{"formula": "AgCuIn₂S₄", "sg": "I-4", "xc": "PBEsol", "remark": "doubtful: the gap is so narrow that the bands may be crossed or inverted", "calculated band gap [eV]": 0.05}
{"formula": "CuRhTe₄", "sg": "P2/m", "case": "+0.8% uniaxial strain along [100]", "xc": "rev-vdW-DF2", "calculated band gap [eV]": 0.00}